DFT results

| Compound | Space group | Case | Functional | Calculated energy separation between the highest filled and lowest empty states [eV] |
|---|---|---|---|---|
| Ga40Mo8Ge | R-3, no. 148 | neutral Ga-site vacancy (site 7 of 8), calculated in a cell of 49 atoms | HSE06 | 0.000 |